compound	space group	system	theory	result	expt.
Lu3As2S	P-3m1	-	MACE-MPA-0 (machine-learned potential)	arithmetic mean of the Voigt and Reuss shear moduli 56.01 GPa; VRH Young's modulus 137.9 GPa; C11 157.5 GPa; C12 43.89 GPa; C13 56.93 GPa; C33 140.0 GPa	-
Ba2 O2 Te1	C2/m	-	MACE-MPA-0 (machine-learned potential)	arithmetic mean of the Voigt and Reuss shear moduli 22.64 GPa; VRH Young's modulus 58.33 GPa; ν$_{H}$ 0.288; speed of sound (longitudinal, polycrystalline) 3.739 km/s; S-wave velocity of the polycrystalline material 2.039 km/s; θ$_{D}$^el 227.1 K	-
Ga4 In2 N3 Sb3	P3m1	-	PET-OMat-S (machine-learned potential)	arithmetic mean of the Voigt and Reuss shear moduli 14.99 GPa; VRH Young's modulus 41.50 GPa; C11 71.31 GPa; C12 52.70 GPa; C13 46.22 GPa; C33 111.7 GPa	-
ordered Zn$_{0.25}$Cd$_{0.75}$SbP	P1	-	PBEsol	arithmetic mean of the Voigt and Reuss shear moduli 21.33 GPa; VRH Young's modulus 54.39 GPa; maximum phonon frequency at Γ (simulation cell) 418.0 cm-1; enthalpy of mixing ΔH$_{mix}$ from the C2 end members CdSbP and ZnSbP -0.153 meV per atom; ν$_{H}$ 0.275; speed of sound (longitudinal, polycrystalline) 3.476 km/s	-
At3 Br1 Hf4 N4	Fmm2	-	rVV10	arithmetic mean of the Voigt and Reuss shear moduli 27.38 GPa; VRH Young's modulus 67.94 GPa; maximum phonon frequency at Γ (simulation cell) 747.1 cm-1; enthalpy of mixing ΔH$_{mix}$ from the Pmmn end members HfNAt and HfNBr 1.151 meV per atom; ν$_{H}$ 0.241	-
K4ZnSb2	R-3m	-	vdW-DF-cx	arithmetic mean of the Voigt and Reuss shear moduli 5.58 GPa; VRH Young's modulus 14.84 GPa; C11 26.24 GPa; C12 8.94 GPa; C13 6.53 GPa	-
VNbMo4	P-3m1	-	PET-OMat-S (machine-learned potential)	arithmetic mean of the Voigt and Reuss shear moduli 81.01 GPa; VRH Young's modulus 217.2 GPa; C11 332.2 GPa; C12 166.2 GPa; C13 186.5 GPa; C33 304.7 GPa	-
lithium aluminum selenide	P-4m2	-	PBEsol	arithmetic mean of the Voigt and Reuss shear moduli 16.83 GPa; VRH Young's modulus 44.57 GPa; C11 91.29 GPa; C12 13.94 GPa; C13 29.37 GPa	-
ordered Sb$_{0.5}$As$_{0.5}$Bi$_{3}$	R3m	-	PBEsol	arithmetic mean of the Voigt and Reuss shear moduli 16.72 GPa; VRH Young's modulus 43.93 GPa; ν$_{H}$ 0.314; speed of sound (longitudinal, polycrystalline) 2.584 km/s; S-wave velocity of the polycrystalline material 1.346 km/s; θ$_{D}$^el 140.3 K	-
cubic strontium fluoride	-	relaxed from Pnma	r²SCAN	arithmetic mean of the Voigt and Reuss shear moduli 35.79 GPa; VRH Young's modulus 92.73 GPa; C11 128.1 GPa; C12 49.17 GPa; C44 33.55 GPa; ν$_{H}$ 0.295	shear modulus 34.5 GPa, Young's modulus 89.1 GPa (300 K, Hill average of single-crystal elastic constants), C11 125 GPa (single crystal, 298 K, adiabatic), C12 43.05 GPa (fluorite, single crystal, 300 K, ultrasonic), C44 31.28 GPa (fluorite, single crystal, 300 K, ultrasonic), Poisson's ratio 0.29 (cubic, 293 K, polycrystal average from single-crystal data)
In1 Pd1 Ti6	Pm-3	-	PBEsol	arithmetic mean of the Voigt and Reuss shear moduli 52.19 GPa; VRH Young's modulus 138.3 GPa; C11 224.1 GPa; C12 86.21 GPa; C44 43.27 GPa; ν$_{H}$ 0.326	-
Hf2 Mo3 Ta1	Cmm2	-	PET-OMAD-S (machine-learned potential)	arithmetic mean of the Voigt and Reuss shear moduli 37.17 GPa; VRH Young's modulus 103.7 GPa; ν$_{H}$ 0.395; speed of sound (longitudinal, polycrystalline) 4.029 km/s; S-wave velocity of the polycrystalline material 1.679 km/s; θ$_{D}$^el 218.5 K	-
Bi1 In6 P3 Sb2	P3m1	-	PBEsol	arithmetic mean of the Voigt and Reuss shear moduli 21.34 GPa; VRH Young's modulus 55.97 GPa; C11 81.04 GPa; C12 35.53 GPa; C13 29.81 GPa; C33 92.38 GPa	-
C1 Hf1 Sn1 Zr1	P6$_{3}$mc	-	MACE-MPA-0 (machine-learned potential)	arithmetic mean of the Voigt and Reuss shear moduli 96.66 GPa; VRH Young's modulus 242.4 GPa; C11 294.3 GPa; C12 118.9 GPa; C13 92.14 GPa; C33 283.8 GPa	-
B1 In1 Ta1 Ti2	P4/mmm	-	PET-OMat-S (machine-learned potential)	arithmetic mean of the Voigt and Reuss shear moduli 72.40 GPa; VRH Young's modulus 185.8 GPa; C11 254.3 GPa; C12 77.87 GPa; C13 78.43 GPa; C33 311.4 GPa	-
InGaSe2	C2/c	-	PBEsol	arithmetic mean of the Voigt and Reuss shear moduli 14.12 GPa; VRH Young's modulus 34.66 GPa; ν$_{H}$ 0.228; speed of sound (longitudinal, polycrystalline) 2.634 km/s; S-wave velocity of the polycrystalline material 1.564 km/s; θ$_{D}$^el 177.2 K	-